Relaxed structures from a DFT study of Re on Ge's site in Ge4Se3S (P-1)

They can include metastable forms and reference structures, such as a clean host or a free molecule. Learned potentials proposed many of the starting structures, and made any amorphous part.

A periodic cell (Ge31ReS8Se24, charge +2, net moment 3 μB), relaxed in DD-RSH-CAM:
64
Lattice="-11.7588 0.0165 -0.0215 3.5389 -2.9523 -10.8487 -3.7098 -11.5476 0.0072" pbc="T T T"
Ge -11.792 -13.408 -9.521
Ge -3.511 -10.503 -9.498
Ge -6.947 -7.617 -9.546
Ge -5.819 -13.414 -9.444
Ge -9.325 -10.598 -9.4
Ge -1.058 -7.76 -9.417
Ge 1.397 -4.852 -9.355
Ge -4.451 -4.775 -9.359
Se -6.004 -10.888 -9.187
Se -9.451 -8.054 -9.217
Se -3.583 -7.995 -9.172
Se -6.992 -5.077 -9.195
Se -8.311 -13.795 -9.094
Se -1.102 -5.225 -9.109
Se -2.458 -13.84 -8.979
Se -0.105 -10.959 -8.975
S -3.127 -10.852 -7.065
S -8.863 -10.871 -7.035
Se -6.555 -7.93 -7.026
S -9.913 -5.269 -7.043
S -4.017 -5.126 -7.004
Se -7.563 -2.285 -6.953
Se -0.638 -8.18 -6.866
Se -1.612 -2.21 -6.901
Ge -6.493 -10.468 -6.68
Ge -9.834 -7.684 -6.697
Ge -4.024 -7.531 -6.662
Ge -7.548 -4.904 -6.688
Ge -8.742 -13.255 -6.584
Ge -2.897 -13.149 -6.602
Ge -0.828 -10.659 -6.59
Ge -1.625 -4.79 -6.633
Re -8.737 -1.369 -4.887
Ge -10.216 -9.637 -4.164
Ge -7.895 -6.914 -4.159
Ge -5.398 -3.967 -4.156
Ge 0.374 -4.005 -4.17
Se -10.19 -12.272 -4.079
Ge -2.111 -6.846 -4.093
S -8.929 -3.545 -4.061
Ge -3.184 -1.131 -4.098
Ge -4.485 -9.65 -4.039
Se -4.424 -12.223 -3.863
S -7.856 -9.313 -3.785
S -2.09 -9.236 -3.823
Se -11.312 -6.493 -3.84
Se -5.377 -6.51 -3.813
S -3.046 -3.541 -3.746
Se -9.378 -0.712 -2.478
Se -10.778 -9.372 -1.687
Se -8.392 -6.357 -1.685
Se -11.802 -3.575 -1.695
Se -6.008 -3.546 -1.69
Ge -13.282 -9.853 -1.613
Se -2.495 -6.444 -1.578
Ge -8.527 -3.8 -1.609
Se -3.673 -0.646 -1.629
Se -4.939 -9.351 -1.527
Ge 0.027 -1.061 -1.5
Ge -6.199 -1.032 -1.489
Ge -7.482 -9.658 -1.4
Ge -2.588 -3.899 -1.377
Ge -10.876 -6.815 -1.341
Ge -5.008 -6.801 -1.299

A periodic cell (Ge31ReS8Se24, charge +1, net moment 2 μB), relaxed in DD-RSH-CAM with forces of up to 0.10 eV/Å left:
64
Lattice="-11.7588 0.0165 -0.0215 3.5389 -2.9523 -10.8487 -3.7098 -11.5476 0.0072" pbc="T T T"
Ge -11.793 -13.403 -9.485
Ge -3.501 -10.508 -9.476
Ge -6.955 -7.625 -9.543
Ge -5.81 -13.421 -9.428
Ge -9.346 -10.599 -9.396
Ge -1.061 -7.751 -9.415
Ge -4.449 -4.78 -9.357
Ge 1.397 -4.824 -9.35
Se -6.002 -10.892 -9.196
Se -9.462 -8.055 -9.222
Se -3.586 -7.99 -9.176
Se -6.993 -5.085 -9.19
Se -8.312 -13.795 -9.107
Se -1.103 -5.212 -9.112
Se -2.452 -13.827 -8.942
Se -0.112 -10.957 -8.939
S -3.14 -10.846 -7.057
S -8.852 -10.884 -7.038
Se -6.551 -7.936 -7.024
S -9.917 -5.269 -7.039
S -4.019 -5.126 -7.003
Se -0.65 -8.173 -6.87
Se -7.551 -2.284 -6.935
Se -1.606 -2.199 -6.89
Ge -6.482 -10.478 -6.693
Ge -9.852 -7.69 -6.693
Ge -4.02 -7.528 -6.665
Ge -7.551 -4.903 -6.675
Ge -8.716 -13.268 -6.592
Ge -1.621 -4.771 -6.632
Ge -2.862 -13.144 -6.529
Ge -0.844 -10.674 -6.527
Re -8.767 -1.343 -4.924
Ge -10.215 -9.75 -4.185
Ge -11.275 -3.99 -4.242
Se -10.165 -12.312 -4.059
Ge -7.913 -6.926 -4.15
Ge -2.096 -6.838 -4.112
Ge -5.438 -3.939 -4.11
S -8.904 -3.546 -4.051
Ge -3.202 -1.114 -4.094
Ge -4.5 -9.636 -4.046
Se -4.43 -12.2 -3.874
Se -11.303 -6.505 -3.861
S -7.854 -9.325 -3.788
S -2.103 -9.227 -3.834
Se -5.395 -6.497 -3.813
S -3.074 -3.523 -3.752
Se -9.384 -0.702 -2.503
Se -10.783 -9.385 -1.705
Se -8.405 -6.365 -1.685
Se -11.796 -3.571 -1.744
Ge -13.286 -9.86 -1.627
Se -2.502 -6.431 -1.599
Ge -8.531 -3.797 -1.632
Se -5.995 -3.561 -1.649
Se -3.67 -0.638 -1.624
Se -4.94 -9.343 -1.535
Ge 0.034 -1.061 -1.516
Ge -6.201 -1.037 -1.5
Ge -7.483 -9.652 -1.408
Ge -10.89 -6.832 -1.369
Ge -2.576 -3.882 -1.399
Ge -5.011 -6.795 -1.305

A periodic cell (Ge31ReS8Se24, charge -1), relaxed in DD-RSH-CAM:
64
Lattice="-11.7588 0.0165 -0.0215 3.5389 -2.9523 -10.8487 -3.7098 -11.5476 0.0072" pbc="T T T"
Ge -3.459 -10.54 -9.45
Ge -6.944 -7.651 -9.519
Ge -5.762 -13.477 -9.393
Ge -11.727 -13.435 -9.414
Ge -9.365 -10.615 -9.372
Ge -1.019 -7.759 -9.374
Ge -4.441 -4.813 -9.367
Ge 1.418 -4.775 -9.335
Se -5.973 -10.934 -9.218
Se -9.455 -8.062 -9.186
Se -3.559 -8.004 -9.196
Se -6.983 -5.121 -9.166
Se -8.286 -13.829 -9.127
Se -1.088 -5.205 -9.119
Se -2.4 -13.803 -8.891
Se -0.099 -10.995 -8.884
S -3.154 -10.82 -7.054
S -8.816 -10.921 -7.038
Se -6.505 -8.004 -7.026
S -9.915 -5.233 -7.028
S -4.004 -5.144 -7.015
Se -0.642 -8.178 -6.859
Se -7.494 -2.31 -6.905
Se -1.581 -2.21 -6.885
Ge -6.442 -10.543 -6.722
Ge -9.886 -7.65 -6.664
Ge -3.978 -7.556 -6.695
Ge -8.664 -13.328 -6.611
Ge -7.527 -4.885 -6.626
Ge -1.598 -4.761 -6.64
Ge -2.742 -13.096 -6.417
Ge -0.858 -10.809 -6.401
Re -12.458 -12.855 -5.011
Ge -11.2 -3.955 -4.277
Ge -10.207 -9.777 -4.213
Ge -7.912 -6.915 -4.175
Ge -6.961 -12.622 -4.1
Se -10.157 -12.308 -4.058
Ge -4.513 -9.613 -4.053
Ge -2.089 -6.82 -4.118
Ge -5.453 -3.905 -4.096
S -8.845 -3.57 -4.095
Se -11.302 -6.499 -3.866
Se -4.496 -12.162 -3.846
S -7.84 -9.313 -3.791
S -2.118 -9.195 -3.809
Se -5.399 -6.468 -3.815
S -3.089 -3.49 -3.749
Se -9.409 -0.705 -2.589
Se -11.784 -3.542 -1.779
Se -10.78 -9.393 -1.742
Se -8.406 -6.349 -1.706
Ge -8.563 -3.768 -1.669
Se -6.014 -3.527 -1.654
Ge -13.299 -9.905 -1.633
Se -4.942 -9.303 -1.553
Se -2.497 -6.379 -1.608
Se -3.722 -0.601 -1.628
Ge -6.255 -0.985 -1.504
Ge 0.044 -1.015 -1.528
Ge -7.49 -9.618 -1.415
Ge -10.885 -6.844 -1.39
Ge -2.558 -3.834 -1.407
Ge -5.012 -6.761 -1.313

A periodic cell (Ge31ReS8Se24, net moment 1 μB), relaxed in DD-RSH-CAM with forces of up to 0.11 eV/Å left:
64
Lattice="-11.7588 0.0165 -0.0215 3.5389 -2.9523 -10.8487 -3.7098 -11.5476 0.0072" pbc="T T T"
Ge -11.769 -13.437 -9.476
Ge -3.485 -10.517 -9.463
Ge -6.947 -7.635 -9.538
Ge -5.763 -13.443 -9.398
Ge -9.345 -10.612 -9.381
Ge -1.042 -7.745 -9.401
Ge -4.436 -4.786 -9.359
Ge 1.403 -4.789 -9.355
Se -5.989 -10.903 -9.201
Se -9.452 -8.065 -9.218
Se -3.572 -7.991 -9.184
Se -6.984 -5.098 -9.189
Se -8.275 -13.803 -9.111
Se -1.099 -5.198 -9.114
Se -2.415 -13.816 -8.89
Se -0.112 -10.976 -8.945
S -3.149 -10.825 -7.052
S -8.839 -10.905 -7.032
Se -6.531 -7.945 -7.025
S -9.91 -5.262 -7.045
S -4.017 -5.13 -7.002
Se -7.493 -2.277 -6.965
Se -0.636 -8.18 -6.87
Se -1.578 -2.193 -6.875
Ge -6.472 -10.49 -6.704
Ge -9.851 -7.682 -6.688
Ge -3.998 -7.533 -6.673
Ge -7.538 -4.879 -6.672
Ge -8.676 -13.307 -6.592
Ge -1.612 -4.75 -6.632
Ge -0.851 -10.722 -6.531
Ge -2.785 -13.103 -6.427
Re -12.464 -12.889 -5.006
Ge -11.229 -3.981 -4.269
Ge -10.206 -9.778 -4.188
Ge -7.914 -6.921 -4.158
Ge -6.96 -12.623 -4.084
Ge -4.504 -9.621 -4.053
Ge -2.086 -6.835 -4.12
Ge -5.445 -3.921 -4.101
S -8.869 -3.549 -4.084
Se -10.174 -12.322 -4.035
Se -4.488 -12.169 -3.857
Se -11.297 -6.507 -3.869
S -7.845 -9.316 -3.788
S -2.099 -9.219 -3.832
Se -5.395 -6.485 -3.815
S -3.085 -3.492 -3.757
Se -9.409 -0.715 -2.555
Se -11.788 -3.549 -1.78
Se -10.78 -9.393 -1.721
Se -8.401 -6.363 -1.693
Ge -8.533 -3.783 -1.658
Ge -13.292 -9.898 -1.639
Se -2.491 -6.408 -1.609
Se -5.997 -3.543 -1.649
Se -3.709 -0.619 -1.613
Se -4.937 -9.315 -1.549
Ge -6.239 -1.006 -1.48
Ge 0.028 -1.023 -1.534
Ge -7.485 -9.634 -1.408
Ge -10.885 -6.838 -1.384
Ge -2.558 -3.858 -1.414
Ge -5.004 -6.772 -1.311
